HSE06 at r2SCAN's lattice predicts that an interstitial H atom in cubic AlAs (charge -1, C2v symmetry, local vibrational mode: the 2nd highest of 4) (remark: the cell may be too small) has a harmonic wavenumber for a supercell of 64 lattice sites with single-k-point sampling of 977 1/cm. PW6B95-D3(BJ)//ωB97X-D3(BJ) predicts that the gas-phase insertion Ti(CH3)Cl3 + SiH2 → Ti(SiH2Cl)(CH3)Cl2 (remark: the same calculation in ωB97M-V missed its lab check on transition metals' reaction enthalpies) has a ΔH$_{rxn}$ at 298 K of -136.0 kJ mol⁻¹. r2SCAN-D4/SMD//B3LYP-D4 predicts that the aqueous-phase H$_{2}$O$_{2}$ oxidation of the SiH(OH)$_{2}$-SiH$_{3}$ cluster model of Si at its Si-Si bond (stepwise oxidation mechanism, 3 additional explicit waters, etchant concentration 1 mol/L) (remark: this method missed its lab check; the change with temperature is unreliable) has a log₁₀(k$_{TST}$/s⁻¹) per bond (80 °C, [etchant] = 1 M) of 3.4. transition-state theory on rev-vdW-DF2//r2SCAN+rVV10 predicts that the reaction SiH2Cl2(g) → SiHCl2* + H* (dissociative adsorption) at the two atoms of one dimer (bare Si and bare Si) on clean Si(001)-2×1 with one P atom just underneath the site (2.36 nm² simulation cell) (remark: r2SCAN+rVV10 missed its lab check on barriers) has a log10 of the reaction rate per free site in s⁻¹ from the gas at 1 Torr and 400 °C of 1.1, a log10 of the reaction rate per free site in s⁻¹ from the gas at 1 Torr and 600 °C of 1.2, a log10 of the reaction rate per free site in s⁻¹ from the gas at 1 Torr and 800 °C of 1.3, a log10 of the reaction rate per free site in s⁻¹ from the gas at 1 Torr and 1000 °C of 1.4, a log10 of the surface reaction rate constant in s⁻¹, starting from the adsorbed state, at 400 °C of 9.9 and a log10 of the surface reaction rate constant in s⁻¹, starting from the adsorbed state, at 600 °C of 10.4. HSE06 gives interstitial O in amorphous In-Ga-Zn oxide (In:Ga:Zn = 4:2:3) (at a site where it rests at charge 0 as a peroxide ion, with O bonded to In at 2.11 Å, In at 2.29 Å, and O bonded to In at 2.17 Å, In at 2.21 Å) (remark: a learned potential made the glass; not checked against measurements, and a related check on crystals missed; the RPA puts such levels lower in energy; one site in one model) a (0/2-) CTL below the CBM of 0.55 eV. r2SCAN predicts that an interstitial B atom in YAG (Y$_{3}$Al$_{5}$O$_{12}$) in Ia$\bar{3}$d (remark: the spin is unsure; a lower state may be missing) has a number of unpaired spins in charge state +3 of 0.0, a number of unpaired spins in charge state +1 of 0.0, a number of unpaired spins in charge state 0 of 1 and an on-site magnetic moment of B in the 0 charge state, integrated over the PAW sphere of 0.25 μ_B. LDA gives antipolar orthorhombic (Pbca) Hf0.5Zr0.5O2 with Ti on 6.25% of the cation sites (clamped to the polar phase's (001) plane at +3% biaxial strain, in its own lowest orientation, one quasi-random Hf15Zr15Ti2O64 cell) (remark: not checked against measurements) an energy referenced to the polar Pca21 film of -21.6 meV per formula unit. r2SCAN gives Mo segregated at the Σ7 (21$\bar{3}$0)[0001] symmetric tilt grain boundary in hcp Ru (1 solute atom per 0.61 nm²) (remark: only its sign was checked against measurements; the host has moments that may be an artifact) a solute-induced change in the work of separation per solute atom in the Rice-Wang model, lowest-energy site on either fracture surface (negative = embrittling) of 0.10 eV and a change in work of separation per unit area (solute at its most stable site on either fracture surface) of 0.03 J m-2. PBEsol + Boltzmann transport with a constant mean free path gives alpha-ZrSi in Pnma (r2SCAN structure, axes b < c < a) (remark: the same calculation in r2SCAN missed its lab check) a Hall carrier density at 295 K from the absolute value of the average Hall coefficient of 0.708 ×10²² cm⁻³ and a Hall mobility μ$_{H}$ at 295 K per nanometer of mean free path of 2.97 cm2/V·s. r2SCAN+rVV10 gives the reaction Br* + H* → HBr(g) (recombinative desorption) at neighbouring atoms of two dimers in one row (Si-Br and Si-H) on 2×1-reconstructed Si(001), otherwise H-terminated (2.36 nm² simulation cell) a ZPE correction to E$_{a}$ of -0.15 eV and a zero-point vibrational energy (ZPVE) correction to the reaction energy for forming the separated products of -0.08 eV. r2SCAN predicts that Zn at the bcc Mo Σ19 (116)[1$\bar{1}$0] symmetric tilt boundary (one Mo atom replaced by solute per 0.61 nm² of GB, 0.9 Å from the boundary plane) (remark: this method missed its lab check) has a segregation energy from substitutional solution in bulk molybdenum (negative when the solute is bound) of -0.87 eV. HSE06 predicts that a F-for-C substitution in 4H-SiC (cubic-like C lattice site (k), N↑ − N↓ = 0 at charge +3 and 1 at charge +2 (moments in μB), local-minimum but not lowest-energy structure at charge +3) (remark: one charge is never the lowest (negative U)) has a mass-weighted displacement ΔQ between charge states +3 and +2 of 2.52 amu^½ Å and a largest atomic displacement between the +3 and +2 charge states of 0.47 Å. ωB97M-V//ωB97X-D3(BJ) gives the gas-phase dissociative ionization e⁻ + GaH2(PH3) → GaH(PH3) + H⁺ + 2 e⁻ (remark: not checked against measurements) a thermodynamic energy threshold E$_{thr}$ at 0 K of 15.28 eV. r2SCAN-D4/SMD//B3LYP-D4 with no outer waters and a literature proton hydration energy predicts that the aqueous half-reaction [Fe(C3H4N2)(H2O)5]³⁺ + e⁻ ⇌ [Fe(C3H4N2)(H2O)5]²⁺ (ligand, in any protonation state: imidazole) (remark: the same calculation in ωB97M-V/SMD missed its lab check; the method's mean absolute error on like measurements is 0.26 V) has an E⁰ vs. standard hydrogen electrode of 1.01 V. r2SCAN on r2SCAN+rVV10 geometries predicts that a surface W atom (bonded to 10 W, and to C of the adsorbate; level with the adsorbate-free surface's top heavy atom) beside intact adsorbed 1,2,4-triazole on bare W(110) (coverage 0.88 per nm²) has a Bader charge on W in the ground state of 0.14 e and a Bader charge of W with the core hole (hole charge included) of -0.45 e. r2SCAN gives a Zn atom (bonded to 4 O; to 5 O without the defect; 2.65 Å from the defect) at an O vacancy holding one H (charge -1; as H on metal; the missing O was bonded to 1 In and 3 Zn; nearest metals Zn at 1.5 Å, Zn at 1.7 Å, Zn at 1.8 Å, Zn at 2.6 Å and Zn at 2.9 Å) in amorphous In-Zn oxide (In:Zn = 1:3) (remark: not checked against measurements; a learned potential made the glass; metals trap two of the electrons, and in HSE06 such forms are almost never as stable as charge +1; without the cell's charged background, about 0.2 eV higher per unit of positive charge; with the core hole its sign may differ) an initial-state contribution to the Zn 1s binding energy shift from the average over Zn atoms in the defect-free film of -0.16 eV and an initial-state Zn 1s core-level binding energy shift relative to the same atom in the defect-free structure of 0.06 eV. HSE06 gives interstitial boron in an m-HfO$_{2}$(001) stack contacted on both sides by Ti$_{3}$AlC(001) electrodes (in the outermost electrode plane at interface 1, 7.5×10¹³ cm⁻²) (remark: one site in one model; run without spin; not checked against measurements) a formation energy at the electrode's Fermi level (against α-rhombohedral B) of -1.13 eV. PBE0-D3(BJ)//ωB97X-D3(BJ) gives the gas-phase dissociative electron attachment e⁻ + ZnMe(NSi2H6) → ZnMe + NSi2H6⁻ (remark: not checked against measurements) a thermodynamic energy threshold E$_{thr}$ at 0 K of 1.07 eV. r2SCAN+rVV10 gives SiH(NMe2)3 adsorbed on amorphous Si3N4 with 4.3 NH2 and 4.3 NH per nm² (coverage 0.86 per nm², intact) (remark: one small patch, and a learned potential made the glass; the surface is metastable, as it has a lower form) a substrate deformation energy E$_{def}$,sub of 0.01 eV, an adsorbate preparation energy of 0.01 eV, an interaction energy between the deformed adsorbate and the deformed surface of -0.80 eV and a non-local van der Waals contribution to the adsorption energy of -0.56 eV. HSE06 gives a Mo-for-Hf substitution in baddeleyite-type HfO$_{2}$ (total magnetic moment 1 μB for q = +1 and 2 μB for q = 0) (remark: the host also self-traps holes; such barriers missed their lab check, and real ones can be far lower) a non-radiative hole-capture barrier by Marcus theory, starting from charge state 0 of 0.63 eV. rev-vdW-DF2 predicts that adsorbed atomic H on Si-terminated CoSi$_{2}$(111) precovered with SiCl at 5.4 × 10¹⁴ cm⁻² (periodic surface cell of 1.12 square nanometres) (remark: this method missed its lab check on clean surfaces) has a formation energy relative to H$_{2}$(g) of -0.17 eV and a shift in adsorption energy vs. the clean surface (positive if weaker) of 0.18 eV. PBEsol predicts that W$_{2}$N in I4$_{1}$/amd (r²SCAN geometry) (remark: the lattice has imaginary phonons at 295 K in one or more functionals) has a (ρ₀λ)_a, constant mean free path of 7.89 ×10⁻¹⁶ Ω m², a c-axis ρ₀λ figure of merit in the constant-mean-free-path approximation of 10.3 ×10⁻¹⁶ Ω m² and a ρ$_{0λ}$ from the directionally averaged conductivity in the constant-mean-free-path approximation of 8.55 ×10⁻¹⁶ Ω m². HSE06 ΔSCF predicts that a Ge atom (bonded to 4 Si at 2.35 to 2.39 Å; 2.7 Å into the Si0.75Ge0.25 from the interface) in a stack of nitrided SiO2 on Si0.75Ge0.25(110) strained to Si (remark: atoms' shifts narrowly missed their lab check; one small model of the interface) has a ΔE$_{B}$(Ge 2p) referenced to the average line position inside the Si$_{0.75}$Ge$_{0.25}$ of -0.06 eV. ωB97M(2)//PBE0-D3(BJ) gives the gas-phase reaction P(SiMe3)Cl2 → PCl2 + SiMe3 a bond-breaking enthalpy at 298 K of 287.3 kJ mol⁻¹.